SrY2S4 (Pnma): theory against experiment

Band gap. Calculations give 2.76 eV with HSE06, 3.39 eV with an optimally tuned hybrid with spin-orbit coupling, 3.33 eV with G0W0 with spin-orbit coupling, 2.23 eV with r2SCAN, 3.58 eV with evGW0, 2.17 eV with r²SCAN+rVV10, 3.21 eV with HISS and 2.82 eV with r²SCANh. Measurements give 3.1 eV (orthorhombic).

Density. Calculations give 3.84 g/cm³ with r²SCAN+rVV10, 3.79 g/cm³ with r2SCAN and 3.8 g/cm³ with r²SCANh. In the lab it is 3.82 g/cm³ (orthorhombic, X-ray density).